Q: What does r²SCAN+rVV10 give for the (0001) face of rhombohedral CrInO₃ (R3̄, #148) (thickness t = 9.4 Å)?
A: The magnetic moment is 0.60 μB per atom.

Q: What does hybrid DFT (HSE06) give for the (112̄0) face of trigonal NiPdCo₄ (P3m1, #156) (thickness t = 3.8 Å) (remark: doubtful: the run may have ended in a false, metastable or unconverged electronic or spin state)?
A: The magnetic moment is 1.51 μB per atom.

Q: What does DFT (PBEsol) give for the (110) surface of Mn2As2O7 (C2/m) (5.2 Å film) (remark: not the ground state)?
A: The magnetic moment is 0.91 μB per atom.

Task: estimate the optB86b-vdW result for the (110) face of tetragonal AuNiPd₂ (P4/mmm, #123) (thickness t = 7.9 Å).
Answer: magnetic moment 0.36 μB per atom

Q: What does hybrid DFT (HSE06) give for the (101̄0) face of hexagonal GaCo₃Mg₂ (P6₃/mmc, #194) (thickness t = 8.4 Å)?
A: The magnetic moment is 0.98 μB per atom.

Task: estimate the rVV10 result for trigonal Cr₂MnO₈ (P3̄, #147).
Answer: magnetic moment 0.27 μB per atom

Task: estimate the DFT (PBEsol) result for BaCu3O4 (Cmmm).
Answer: magnetic moment 0.06 μB per atom

Task: estimate the DFT (PBEsol) result for the (100) face of tetragonal PtFe₂Ta (I4̄m2, #119) (thickness t = 7.4 Å).
Answer: magnetic moment 0.97 μB per atom

Q: What does DFT (r2SCAN) give for rhombohedral RuCaO₃ (R3̄c, #167) (remark: doubtful)?
A: The magnetic moment is 0.40 μB per atom.

Q: What does hybrid DFT (HSE06) give for the (100) surface of LaMnRuP2 (I-4m2) (6.0 Å film)?
A: The magnetic moment is 0.73 μB per atom.

Task: estimate the HISS result for the (112̄0) face of hexagonal ordered MnAs₀.₅Sb₀.₅ (P6̄m2, #187) (thickness t = 3.7 Å).
Answer: magnetic moment 2.00 μB per atom

Task: estimate the DFT (PBEsol) result for cubic MnKRbF₆ (F4̄3m, #216).
Answer: magnetic moment 0.33 μB per atom